DFT results

[LDA] orthorhombic MgGeN2 in Pna21, +3% biaxial strain parallel to (100): longest N–neighbour distance in the first coordination sphere = 2.135 Å, lattice strain Δd/d0 of the (100) planes = -2.152 %
[PBE] ordered Si0.5Ge2.5N4 in Pm, uniaxial [010] strain of +0.8%: longest N–neighbour distance in the first coordination sphere = 1.888 Å, mean lateral strain ε_lat = -0.155 %
[PBEsol] InGa5N6 in Cm, -1.5% biaxial strain in the (001) plane: longest N–neighbour distance in the first coordination sphere = 2.107 Å, lattice strain Δd/d0 of the (001) planes = 1.226 %
[PBEsol] Y3Sc4GaN8 in Pmmm, uniaxial [100] strain of +2%: longest N–neighbour distance in the first coordination sphere = 2.385 Å, mean lateral strain ε_lat = -0.415 %
[r²SCAN] YSc5N6 in Pmmm, -2% biaxial strain parallel to (001): longest N–neighbour distance in the first coordination sphere = 2.361 Å, lattice strain Δd/d0 of the (001) planes = 0.982 %
[PBE] Ta2WCN2 in Pm, +1.2% biaxial strain in the (010) plane: longest N–neighbour distance in the first coordination sphere = 2.194 Å, lattice strain Δd/d0 of the (010) planes = -0.506 %
[PBE] GeSi2N4 in Pm, uniaxial [100] strain of +1%: longest N–neighbour distance in the first coordination sphere = 1.866 Å, mean lateral strain ε_lat = -0.271 %
[PBE] YIn3N4 in Cmmm, -0.75% biaxial strain parallel to (100): longest N–neighbour distance in the first coordination sphere = 2.396 Å, lattice strain Δd/d0 of the (100) planes = 0.508 %
[PBEsol] ordered Hf1.5Ti0.5N in Amm2: longest N–neighbour distance in the first coordination sphere = 2.219 Å
[PBEsol] Ti2CN in Pmmn, +0.8% uniaxial strain along [100]: longest N–neighbour distance in the first coordination sphere = 2.147 Å, mean lateral strain ε_lat = -0.165 %
[rVV10] AlBN2 in Amm2, P = 1.5 GPa: longest N–neighbour distance in the first coordination sphere = 1.711 Å, ΔV/V0 = -4.101 %
[PBEsol] Hf2Zr3Ti3N8 in P2/m, -4.5% biaxial strain in the (001) plane: longest N–neighbour distance in the first coordination sphere = 2.339 Å, lattice strain Δd/d0 of the (001) planes = 1.806 %